Simulation summary

Formula, Symmetry, experimental value, Method, a-axis lattice constant [angstrom], Lattice constant c [angstrom]
beta-PbO2, P42/mnm, "a = 4.931, c = 3.367 Å (plattnerite)", DFT-r2SCAN, 4.993, 3.413